compound; system; theory; remark; log10[k(250 °C)/s⁻¹] for the adsorbed precursor state reacting
clean (110) facet of W; "reaction [C4H9S]* + MoCp2H2 → H* + [C4H9S]MoH(C5H5)2 (MoCp2H2 = bis(cyclopentadienyl)dihydridomolybdenum) at a full inhibitor layer of butanethiol (bound by BuSH → C4H9S* + ½ H2; 6.1 per nm²), less one molecule per cell,, supercell area 1.48 nm², p_gas = 10 Pa"; transition-state theory on rev-vdW-DF2//r2SCAN+rVV10; "not checked against measurements; from a constrained structure, not a true saddle; the reference layer relaxed to a lower form; the top may be a constrained point on the way into the layer; with estimated vibrations"; -18.8